First-principles data

* low quartz (SiO₂), Mg-P pair (MgSi–PSi), charge 0, spin 1/2, about C1 symmetry, nucleus: P with 4 O at 1.48 to 1.55 Å, part of the defect, 4.16 Å from the atom with the most spin: PBEsol on HSE06 geometries (remark: HSE06, which gave the structure, may spread the hole too far; the isotropic part lacks core polarization; in a test radical the isotropic part was over 25% off the all-electron value) isotropic ³¹P hyperfine coupling a -0.41 MHz, axial ³¹P hyperfine coupling b (A∥ = a + 2b) 0.32 MHz
* zinc-blende InP in F-43m, interstitial P, charge +2, spin 1/2, about C3v symmetry, nucleus: P with 1 P at 2.34 Å and 4 In at 2.63 to 2.75 Å, 2.34 Å from the atom with the most spin, mean of 3 alike: DFT-HSE06 (remark: this charge is never the stable one; the isotropic part lacks core polarization) isotropic ³¹P hyperfine coupling a 60.1 MHz, axial ³¹P hyperfine coupling b (A∥ = a + 2b) 25.1 MHz